Simulation summary

We ran rev-vdW-DF2 on the reaction Ru(C6H6)(chd)* → Ru(C6H6)* + chd* on Ru(0001) precovered with 10.1 H per nm² (1.59 nm² cell, chd: 1,3-cyclohexadiene) (remark: this method missed its lab check on clean surfaces' barriers; the search may have missed a lower arrangement of the layer; only an estimate, as no saddle converged) and found that its activation barrier relative to the adsorbed reactant is 5.40 eV and its ETS − E(gas-phase reactant) is 3.96 eV. When the Al(CH3)F2* fragmentation step giving AlF2* + CH3* on an Mo(111) slab is calculated with RPBE//rev-vdW-DF2, the activation barrier relative to the adsorbed reactant is 0.72 eV and the ETS − E(gas-phase reactant) is -1.41 eV. We ran r²SCAN+rVV10//rev-vdW-DF2 on the reaction Rh(hfac)(CO)2* → Rh(hfac)(CO)* + CO* on Rh(211) (hfac: hexafluoroacetylacetonate) (remark: the same calculation in rev-vdW-DF2 missed its lab check; the slab's lower magnetic state isn't used) and found that its activation barrier relative to the adsorbed reactant is 0.02 eV and its ETS − E(gas-phase reactant) is -4.64 eV. We ran RPBE//rev-vdW-DF2 on the surface reaction CH2CHCH2_ads → CH2CHCH_ads + H_ads on single-crystal Ir(211) and found that its activation barrier relative to the adsorbed reactant is 0.72 eV. We ran optB88-vdW//rev-vdW-DF2 on the dissociation of adsorbed SiH3SiH into adsorbed SiH3 and SiH on the Si-terminated NiSi2(111) surface (remark: the same calculation in rev-vdW-DF2 missed its lab check) and found that its activation barrier relative to the adsorbed reactant is 0.33 eV. We ran optB88-vdW//rev-vdW-DF2 on the reaction Co(iPr-amd)2* → Co(CH3CH(CH2)NC(CH3)NCH(CH3)CH3)(iPr-amd)* + H* on Al/Co-terminated CoAl(110) (iPr-amd: N,N'-diisopropylacetamidinate) (remark: the same calculation in rev-vdW-DF2 missed its lab check; the program warned about an electronic state) and found that its activation barrier relative to the adsorbed reactant is 0.77 eV. We ran RPBE//rev-vdW-DF2 on splitting of Al(C2H5)2Cl* into Al(C2H5)Cl* + C2H5* on the mixed aluminum/nickel-terminated NiAl(110) surface and found that its activation barrier relative to the adsorbed reactant is 0.39 eV and its ETS − E(gas-phase reactant) is 0.15 eV. We ran rev-vdW-DF2 on the reaction Al(Me-amd)(C2H5)* → Al(Me-amd)* + C2H5* on Al-terminated θ-CuAl2(001) (Me-amd: N,N'-dimethylacetamidinate) (remark: this method missed its lab check) and found that its activation barrier relative to the adsorbed reactant is 0.73 eV.